DFT results

compound, space group, functional, result
Fe₃Ni₁₂Cu, P4/mmm, r2SCAN + SOC, magnetic anisotropy constant K -0.28 MJ/m³; magnetic anisotropy energy (MAE) -0.020 meV per magnetic atom
ordered Rb₀.₅K₀.₅PtO₂, Amm2, r2SCAN + SOC, magnetic anisotropy constant K 0.91 MJ/m³; magnetic anisotropy energy (MAE) 0.94 meV per magnetic atom
Ni₂Pt₉In, P4/mmm, r2SCAN + SOC, magnetic anisotropy constant K 0.56 MJ/m³; magnetic anisotropy energy (MAE) 0.31 meV per magnetic atom
NbCoRu, P63/mmc, r2SCAN + SOC, magnetic anisotropy constant K -0.72 MJ/m³; magnetic anisotropy energy (MAE) -0.18 meV per magnetic atom
Ba₂CeTcO₆, Fm3̄m, r2SCAN + SOC, magnetic anisotropy constant K 0.14 MJ/m³; magnetic anisotropy energy (MAE) 0.13 meV per magnetic atom
PbVO(PO₄), P1̄, r2SCAN + SOC, magnetic anisotropy constant K 0.093 MJ/m³; magnetic anisotropy energy (MAE) 0.060 meV per magnetic atom
Ti3Fe2In, P4/mmm, r2SCAN + SOC, magnetic anisotropy constant K -0.0054 MJ/m³; magnetic anisotropy energy (MAE) -0.0016 meV per magnetic atom
Fe₂RuGe, Pmmm, r2SCAN + SOC, magnetic anisotropy constant K 0.040 MJ/m³; magnetic anisotropy energy (MAE) 0.0064 meV per magnetic atom
V₆PtAs, Pm3̄, r2SCAN + SOC, magnetic anisotropy constant K 0.096 MJ/m³; magnetic anisotropy energy (MAE) 0.032 meV per magnetic atom
V3CrIn2C2, P3m1, r2SCAN + SOC, magnetic anisotropy constant K 0.077 MJ/m³; magnetic anisotropy energy (MAE) 0.026 meV per magnetic atom
Sc₂HfCo₃, P4/mmm, r2SCAN + SOC, magnetic anisotropy constant K -0.31 MJ/m³; magnetic anisotropy energy (MAE) -0.060 meV per magnetic atom
MnV2S4, C2/m, r2SCAN + SOC, magnetic anisotropy constant K 0.012 MJ/m³; magnetic anisotropy energy (MAE) 0.0029 meV per magnetic atom
Cu₄NiS₄, I4̄2m, r2SCAN + SOC, magnetic anisotropy constant K -0.35 MJ/m³; magnetic anisotropy energy (MAE) -0.32 meV per magnetic atom
LuCoSn, Pnma, r2SCAN + SOC, magnetic anisotropy constant K 0.050 MJ/m³; magnetic anisotropy energy (MAE) 0.018 meV per magnetic atom
Y₄CoCu₃, P4/mmm, r2SCAN + SOC, magnetic anisotropy constant K -0.044 MJ/m³; magnetic anisotropy energy (MAE) -0.045 meV per magnetic atom
CrMn₆Ge₆, P6/mmm, r2SCAN + SOC, magnetic anisotropy constant K 0.35 MJ/m³; magnetic anisotropy energy (MAE) 0.057 meV per magnetic atom; μ₀H_K 1.4 T; magnetic hardness parameter κ 1.05; theoretical maximum energy product 79 kJ/m³